First-principles data

Within r2SCAN+rVV10, a full inhibitor layer of butanethiol (bound by BuSH → C4H9S* + ½ H2) on bare W(110) (1.48 nm² cell, 6.1 molecules per nm²) is found to have a diameter of the largest gap after removing the most weakly bound molecule of 3.0 Å, a van der Waals surface coverage of 0.99, a diameter of the largest gap in the layer of 0.4 Å and a mean height of the topmost atoms of the molecules above the surface of 8.1 Å. The reaction C5H13O2Si* + H2 → C5H14O2Si + H* at a full inhibitor layer of trimethoxy(propyl)silane (bound by Si(nPr)(OMe)3 + H* → SiC5H13O2* + CH4O; 1.8 per nm²) on O-covered TiN(111) (1 ML O in the sites the next N layer would occupy), 1/3 of the O carrying H (slab cell with a surface area of 1.62 nm²) was studied in r2SCAN+rVV10, where its length of the new H-O bond in the product equals 0.96 Å. The reaction Ru(dmbd)(CO)3 → Ru(dmbd)(CO)2* + CO (Ru(dmbd)(CO)3 = tricarbonyl(2,3-dimethylbutadiene)ruthenium) on bare a-HfO2 (slab cell with a surface area of 1.19 nm²) was studied in r2SCAN+rVV10 (remark: one patch of a glass that a learned potential made), where its Ru–O separation at the saddle point for the bond that forms equals 2.62 Å, its dTS(Ru–C) of the bond cleaved in the reaction equals 2.43 Å and its lower limit of the transition-state imaginary frequency equals 86 1/cm. Within transition-state theory on HSE06-D3(BJ)//r2SCAN+rVV10, the reaction Mo(MeCp)(CO)2(NO) → Mo(MeCp)(CO)(NO)* + CO (Mo(MeCp)(CO)2(NO) = dicarbonyl(methylcyclopentadienyl)(nitrosyl)molybdenum) at a full inhibitor layer of (dimethylamino)trimethylsilane (bound by SiMe3(NMe2) + H* → SiC3H9* + C2H7N; 2.8 per nm²) on amorphous SiO2 with 4.1 OH/nm² (cell footprint 1.45 nm², gas pressure set to 10 Pa) (remark: not checked against measurements; one patch of a glass that a learned potential made; the slab has a lower form; with estimated vibrations) is found to have an Arrhenius Ea of the reaction from the adsorbed state at 250 °C of 2.50 eV, a base-10 logarithm of the unimolecular rate constant from the adsorbed state in s⁻¹ at 250 °C of -12.1, a common logarithm of the rate coefficient for the reverse process (per second) at 250 °C of 8.6 and a log10 of the reactive sticking coefficient at 250 °C of -24.8.